DFT results

(100)-oriented ordered Cd0.75Zn0.25Te surface (P-43m, No. 215), outermost layer half a layer of Cd, subsurface 2 Te, from the bulk band edges by hybrid DFT (HSE06) -> electron affinity 3.76 eV
sellaite (F2Mg), (101) surface plane, outermost layer F, subsurface Mg, from the bulk band edges by DFT (r2SCAN) -> electron affinity 1.32 eV
(100)-oriented double perovskite Ba2MoNiO6 surface, outermost layer half a layer of Ba, subsurface O, from the bulk band edges by hybrid DFT (HSE06) -> electron affinity 0.84 eV
(010)-oriented BiO3Sc surface (C2/m, No. 12), outermost layer BiO3Sc, subsurface BiO3Sc, from the bulk band edges by DFT (r2SCAN) -> electron affinity 2.30 eV
(001)-oriented Ga2MgO8V3 surface (C2/m, No. 12), outermost layer half a layer of Mg, subsurface Ga, from the bulk band edges by DFT (r2SCAN) -> electron affinity 3.29 eV
(11-20)-oriented AlFeLa2O6 surface (R-3, No. 148), outermost layer O, subsurface O and O, from the bulk band edges by hybrid DFT (HSE06) -> electron affinity 3.22 eV
(10-10)-oriented Ge2MnS14Y6 surface (P3, No. 143), outermost layer S, subsurface S and Y, from the bulk band edges by DFT (r2SCAN) -> electron affinity 3.77 eV
Pt3V2S8 (Pbam), (110) surface, ending in Pt over S, S and V, from the bulk band edges by DFT (r2SCAN) -> electron affinity 5.18 eV
Cu4P3Se4 (P-1), (101) surface, ending in CuSe over P, from the bulk band edges by DFT (r2SCAN) -> electron affinity 4.18 eV
(10-10)-oriented 6H-CSi surface (P6_3mc, No. 186), outermost layer CSi, subsurface CSi, from the bulk band edges by DFT (r2SCAN) -> electron affinity 3.52 eV [expt.: CSi (6H, P63mc): electron affinity 3.7 eV (300 K)]
ottemannite Sn2S3 (Pnma), (100) surface, ending in Sn (out of SnS) over S (out of SnS), S, Sn (out of SnS), S (out of SnS) and SnS, from the bulk band edges by r2SCAN+rVV10 -> electron affinity 3.98 eV [expt.: Sn2S3 (Pnma): electron affinity 3.56 eV (single crystal, 300 K, XPS and IPES)]
Zn2SnSiAs4 (I-42m), (101) surface, ending in Sn over As, from the bulk band edges by hybrid DFT (HSE06) -> electron affinity 3.91 eV
HgCdTe2 (R3m), (11-20) surface, ending in HgCdTe2 over HgCdTe2, from the bulk band edges by r2SCAN+rVV10 -> electron affinity 5.03 eV
(210)-oriented ordered In0.75Al0.25Sb surface (P-43m, No. 215), outermost layer half a layer of In, subsurface Sb, from the bulk band edges by hybrid DFT (HSE06) -> electron affinity 3.93 eV
(210)-oriented orthorhombic La2O5Ti surface, outermost layer O, subsurface 2 O, from the bulk band edges by DFT (r2SCAN) -> electron affinity 2.13 eV
(110)-oriented As4CdGe2Mg surface (I-4, No. 82), outermost layer As, subsurface CdGe, from the bulk band edges by r2SCAN+rVV10 -> electron affinity 4.47 eV
TbFeO3 (Pnma), (001) surface, ending in 2 O over O, from the bulk band edges by r2SCAN+U (remark: 4f levels left out) -> electron affinity 3.26 eV
(100)-oriented ordered Mg0.25Hg0.75S surface (P-43m, No. 215), outermost layer half a layer of Hg, subsurface 2 S, from the bulk band edges by hybrid DFT (HSE06) -> electron affinity 4.87 eV
(100)-oriented CaHfS3 surface (Pnma, No. 62), outermost layer 2 S, subsurface Ca, from the bulk band edges by DFT (r2SCAN) -> electron affinity 4.48 eV
Sr2ZnGe2O7 (P-421m), (100) surface, ending in O over Sr, from the bulk band edges by DFT (r2SCAN) -> electron affinity 3.53 eV
BaAl2Si2O8 (P-3), (10-11) surface, ending in AlO over O, from the bulk band edges by DFT (r2SCAN) -> electron affinity 2.25 eV
(100)-oriented CaFS2Sc surface (P4/nmm, No. 129), outermost layer CaFS2Sc, subsurface CaFS2Sc, from the bulk band edges by hybrid DFT (HSE06) -> electron affinity 5.79 eV
(103)-oriented ordered GeSe0.25S0.75 surface (Pm, No. 6), outermost layer GeSeS, subsurface Ge, from the bulk band edges by r2SCAN+rVV10 -> electron affinity 4.14 eV
CaIr2P2 (P3221), (10-11) surface, ending in Ir over P, from the bulk band edges by hybrid DFT (HSE06) -> electron affinity 3.94 eV